DFT results

Crystal, Space group, Theory, Result
Au5Li4, I4/mmm, PET-MAD-S 1.6 (machine-learned potential), C44 23.09 GPa; ν_H 0.384; longitudinal sound speed in the polycrystalline material 2.779 km/s; S-wave velocity of the polycrystalline material 1.208 km/s; Debye temperature from elastic wave velocities 159.6 K
Co2Pt3Cu2, R3m, PET-OMat-S (machine-learned potential), C44 61.67 GPa; ν_H 0.311; longitudinal sound speed in the polycrystalline material 4.502 km/s; S-wave velocity of the polycrystalline material 2.358 km/s; Debye temperature from elastic wave velocities 329.9 K
Ca2OF2, P-3m1, SevenNet-l3i5 (machine-learned potential), C44 51.85 GPa; ν_H 0.301; longitudinal sound speed in the polycrystalline material 6.402 km/s; S-wave velocity of the polycrystalline material 3.414 km/s; Debye temperature from elastic wave velocities 470.9 K
V5CN4, R-3m, MACE-MPA-0 (machine-learned potential), C44 108.4 GPa; ν_H 0.357; longitudinal sound speed in the polycrystalline material 8.116 km/s; S-wave velocity of the polycrystalline material 3.823 km/s; Debye temperature from elastic wave velocities 624.5 K
Fe2Co7, P-31m, EAM (force field), C44 45.80 GPa; ν_H 0.357; longitudinal sound speed in the polycrystalline material 5.213 km/s; S-wave velocity of the polycrystalline material 2.459 km/s; Debye temperature from elastic wave velocities 368.1 K
AuGaSe2, R-3m, DFT-PBEsol, C44 4.17 GPa; ν_H 0.402
ScRuCuSn, F-43m, DFT-PBEsol, C44 68.26 GPa; ν_H 0.378; longitudinal sound speed in the polycrystalline material 4.848 km/s; S-wave velocity of the polycrystalline material 2.144 km/s; Debye temperature from elastic wave velocities 285.9 K
LiTmSe2, R-3m, SevenNet-l3i5 (machine-learned potential), C44 12.23 GPa; ν_H 0.288; longitudinal sound speed in the polycrystalline material 3.284 km/s; S-wave velocity of the polycrystalline material 1.793 km/s; Debye temperature from elastic wave velocities 210.1 K